Calculated properties

## tetragonal ZrNi₄P₂ (001) surface (No. 136), 8.9 Å slab
r2SCAN+rVV10 results
remark: doubtful: it includes the strain energy of another functional's geometry
surface energy: 2.43 J/m2